According to HSE06, a silicon substitutional on aluminum (SiAl) (4-fold site) in monoclinic In4Al2N5As in Cm, no. 8 (1 of 6 replaced) has a D(E) averaged from about 0.4 eV below to about 0.4 eV above EF of 0.067 states/eV per atom.
At the HISS level, orthorhombic SnS in Cmc2_1, no. 36 shows a theoretical lowest direct band-gap energy E_dir of 1.809 eV. When SnS (orthorhombic, Pnma) is measured, the smallest direct gap is 1.3 eV (approximate).
According to r²SCAN+SOC, the (11-20) facet of rhombohedral Hf2ZnN in R-3m, no. 166 (t_film = 4.8 Å) (remark: doubtful: it includes the strain energy of another functional's geometry) has a surface energy per unit area of 2.09 J/m².
According to PBEsol, monoclinic FePdTe4 in P2/m, no. 10 has a lattice parameter along the a axis of 5.321 Å, a lattice parameter b of 3.807 Å, a cell parameter along the c axis of 6.798 Å, a density ρ of 8.115 g cm⁻³, an average nearest-neighbor distance of 2.549 Å and a mean bond length at the Pd site for 6-fold coordination of 2.691 Å.
At the BLYP level, a neutral vacancy on the scandium sublattice (VSc) (site 2 of 2) in monoclinic YSc3Al2N6 in P2/m, no. 10 (24 atoms/cell) (remark: doubtful) shows a total magnetic moment per cell of 0.330 μ_B and a maximum local spin moment of 0.044 μ_B.
According to rSCAN, a neutral vacancy on the barium sublattice (VBa) in cubic Ba4Sb3 in I-43d, no. 220 (28-site supercell, μ_Ba at the Ba-rich limit) (remark: doubtful: it includes the strain energy of another functional's geometry) has an E_form of 3.88 eV.
According to WC, cubic Sc3Ga in Pm-3m, no. 221 has a formation energy from the elements of -0.34 eV atom⁻¹.
At the PET-OMAD-S (machine-learned potential) level, tetragonal Ti4CSb2 in I4/mmm, no. 139 shows a c44 of 20.22 GPa, a polycrystalline Poisson's ratio ν (Hill average) of 0.333, a longitudinal wave velocity of the polycrystalline aggregate of 4.996 km s⁻¹, a S-wave velocity of the polycrystalline material of 2.501 km s⁻¹ and a ΘD (elastic) of 325.7 K.